Simulation summary

Crystal  Symmetry  System  Functional  Remark  Result
Ba2Mg4SbSn3  P-4m2, no. 115  neutral point defect V_{Sb}, 40-site supercell  HSE06  -  density of states within about 0.4 eV of the Fermi energy 0.186 states/eV per atom
Co3GaMg2  R-3m, no. 166  -  AM05  -  density of states within about 0.4 eV of the Fermi energy 0.951 states/eV per atom; electron spin polarization in an energy window around EF -56.76 %; largest on-site spin moment 1.304 μB
FeRh2S4  I41/amd, no. 141  neutral point defect C_{i}, 28-site supercell  PBEsol  -  density of states within about 0.4 eV of the Fermi energy 0.534 states/eV per atom
CaMgSn  Pnma, no. 62  -  OFR2  -  density of states within about 0.4 eV of the Fermi energy 0.148 states/eV per atom
AgBrCl  -  neutral point defect Br_{Cl} in a sheet, 36-site supercell  optB88-vdW  -  density of states within about 0.4 eV of the Fermi energy 0.786 states/eV per atom
Pd2S3Se  P21, no. 4  point defect As_{Se}, 1 of 4 replaced  LDA  -  density of states within about 0.4 eV of the Fermi energy 0.250 states/eV per atom
Ti3Nb2W2N7  P3m1  Ta substituting for Nb (site 1 of 2), 16.7% Ta  PBEsol  -  density of states within about 0.4 eV of the Fermi energy 0.368 states/eV per atom
Co2FeSi  Fm-3m, no. 225  point defect Al_{Co}, 1 of 16 replaced  HSEsol  -  density of states within about 0.4 eV of the Fermi energy 0.112 states/eV per atom; electron spin polarization in an energy window around EF 87.19 %; total magnetic moment per cell 48 μB; largest on-site spin moment 3.340 μB
PtZn7  Fm-3m, no. 225  point defect Au_{Pt}, 1 of 4 replaced  GAM  -  density of states within about 0.4 eV of the Fermi energy 0.291 states/eV per atom
HfTa3C2  P63/mmc  -  PBEsol  -  density of states within about 0.4 eV of the Fermi energy 0.590 states/eV per atom
GaZnZr4  I422, no. 97  -  r2SCAN+SOC  -  density of states within about 0.4 eV of the Fermi energy 0.920 states/eV per atom
AlIn3Sc2Te8  C2/m, no. 12  -  BLYP  -  density of states within about 0.4 eV of the Fermi energy 0.400 states/eV per atom
Mg3Si2  P4/mbm, no. 127  -  SCAN+rVV10  -  density of states within about 0.4 eV of the Fermi energy 0.268 states/eV per atom
D019 Fe3Ge  P63/mmc, no. 194  point defect Co_{Ge}, 1 of 6 replaced  r2SCAN  -  density of states within about 0.4 eV of the Fermi energy 0.658 states/eV per atom; electron spin polarization in an energy window around EF -41.67 %; total magnetic moment per cell 44.92 μB; largest on-site spin moment 2.507 μB
MnRuScSi2  I-4m2, no. 119  -  HSE06  -  density of states within about 0.4 eV of the Fermi energy 0.308 states/eV per atom; electron spin polarization in an energy window around EF 5.18 %; largest on-site spin moment 3.584 μB
Al3CoIrRh  P4mm, no. 99  -  BLYP  -  density of states within about 0.4 eV of the Fermi energy 0.301 states/eV per atom; electron spin polarization in an energy window around EF 8.53 %; largest on-site spin moment 0.320 μB
La2YSc  Cm  -  r2SCAN  -  density of states within about 0.4 eV of the Fermi energy 1.345 states/eV per atom
Hf2Se5Te3Zr2  P3m1, no. 156  neutral point defect V_{Se} (site 5 of 5), 36-site supercell  optB88-vdW  -  density of states within about 0.4 eV of the Fermi energy 0.368 states/eV per atom
AlCr6P  Pm-3, no. 200  -  PBEsol  -  density of states within about 0.4 eV of the Fermi energy 0.676 states/eV per atom
Ca2Cu4Ga3Si  P-4m2, no. 115  point defect Au_{Cu} (site 1 of 3), Au doping level: 12.5%  SOGGA  -  density of states within about 0.4 eV of the Fermi energy 0.407 states/eV per atom
C4Hf6N3Nb  Cm, no. 8  neutral point defect V_{Hf} (site 5 of 6), 42-site supercell  r2SCAN+D3(BJ)-ATM  doubtful: the cells may differ in a second way, such as a distortion that only some of them made, so their differences needn't come from the stated change  density of states within about 0.4 eV of the Fermi energy 0.190 states/eV per atom
Ag4Au5  I4/mmm, no. 139  point defect Hg_{Au} (next to 4 Ag and 8 Au), 1 of 15 replaced  r2SCAN+D3(BJ)  -  density of states within about 0.4 eV of the Fermi energy 0.290 states/eV per atom
Te4Zr5  I4/m, no. 87  point defect Hf_{Zr} (7-fold site), 1 of 15 replaced  PBEsol  -  density of states within about 0.4 eV of the Fermi energy 0.643 states/eV per atom
S3Sc6Se2Te  C2, no. 5  -  PBEsol  -  density of states within about 0.4 eV of the Fermi energy 0.499 states/eV per atom; energy of mixing ΔE_mix (reference states: Sc3SeS2 and Sc3SeTe2, both in space group Immm) 8.416 meV/atom
Ag4Al3La2Zn  C222, no. 21  neutral point defect La_{Al} (5-fold site), 30-site supercell  PBEsol  -  density of states within about 0.4 eV of the Fermi energy 0.626 states/eV per atom
B2CLa  R-3m, no. 166  point defect Sc_{La} (3-fold site), 1 of 6 replaced  PBEsol  -  density of states within about 0.4 eV of the Fermi energy 0.284 states/eV per atom
Ca5Mg  P-6m2, no. 187  point defect Ag_{Mg}, 1 of 4 replaced  PBEsol  -  density of states within about 0.4 eV of the Fermi energy 1.202 states/eV per atom
AlC2Zr5  P-6m2, no. 187  point defect Zn_{Al}, 1 of 4 replaced  PBEsol  -  density of states within about 0.4 eV of the Fermi energy 0.639 states/eV per atom
Al4AuLa2Pt3  P-4m2, no. 115  -  MVS  -  density of states within about 0.4 eV of the Fermi energy 0.646 states/eV per atom
Ni2Si2Zr  I4/mmm, no. 139  point defect Au_{Si}, 1 of 10 replaced  HSE12  -  density of states within about 0.4 eV of the Fermi energy 0.372 states/eV per atom
Ca3Ge4Ru4  I-43m, no. 217  point defect Ga_{Ge}, 1 of 12 replaced  HSE06  -  density of states within about 0.4 eV of the Fermi energy 0.361 states/eV per atom
Ca8PtIn2  C2/m  -  OFR2  -  density of states within about 0.4 eV of the Fermi energy 0.728 states/eV per atom